rev-vdW-DF2 gives Mo(CH3NCH2) adsorbed on Mo(110) a shortest Mo-Mo bond length at the adsorbate/surface interface of 2.36 Å, a shortest C–Mo bond length between adsorbate and surface of 2.36 Å, a shortest H–Mo bond length between adsorbate and surface of 2.13 Å, a shortest N–Mo bond length between adsorbate and surface of 2.16 Å, a d_max(C-H) within the adsorbate of 1.14 Å and a Mo-N bond length of the adsorbed species of 2.13 Å.